DFT results

NiIr2Ba in R3m / PET-OMat-S (machine-learned potential) / lowest zone-center optical phonon frequency (negative if imaginary): 48.99 cm⁻¹
NaBO2 in Cmc21, +3% uniaxial strain along [010], other dimensions held / HSE06 hybrid DFT / lowest zone-center optical phonon frequency (negative if imaginary): 79.40 cm⁻¹
SnGeSi6 in Pmm2, at 1 GPa / GGA-PBEsol / lowest zone-center optical phonon frequency (negative if imaginary): 67.05 cm⁻¹
CdMg2S2Se in R3m, at 8 GPa / HISS / lowest zone-center optical phonon frequency (negative if imaginary): 33.11 cm⁻¹
γ-Ni2SiO4, ε_biax = +1.6% in the (110) plane, all other strains zero / SevenNet-0 (machine-learned potential) / lowest zone-center optical phonon frequency (negative if imaginary): 116.2 cm⁻¹
ZrTeHI in R3m / r2SCAN+D3(BJ) / lowest zone-center optical phonon frequency (negative if imaginary): 92.62 cm⁻¹
Sn2PbZnP3Sb in P1, +1% isotropic strain within the (100) plane / DFT-LDA / lowest zone-center optical phonon frequency (negative if imaginary): 51.80 cm⁻¹
SrMgAu2Si2 in P-3m1 / PET-OMat-S (machine-learned potential) / lowest zone-center optical phonon frequency (negative if imaginary): 46.37 cm⁻¹